{"formula": "low-cristobalite SiO2(101) (NH2 coverage: 4.9 nm⁻²)", "case": "band of the rock of CH3 bonded to C (the 2nd highest in wavenumber of 4 such; 3 modes per cell) at the reacting site after the step N-H* + Hf(NEtMe)4 → N-Hf(NEtMe)3* + HNEtMe, computational cell 1.6 nm² in area", "xc": "r²SCAN+rVV10", "remark": "one of several forms of this termination; the product may have lower forms", "participation of the named motion in the band [%]": 42}
{"formula": "Si(100)-(2×1), with one H on each dimer atom", "case": "band of the antisymmetric deformation of CH3 bonded to N (mixed with the antisymmetric deformation of CH3 bonded to C; 6 modes per cell) at the reacting site after the step Si-H* + Hf(NEtMe)4 → Si-Hf(NEtMe)3* + HNEtMe, 1.2 nm² cell", "xc": "r²SCAN+rVV10", "remark": "the product may have lower forms", "participation of the named motion in the band [%]": 70}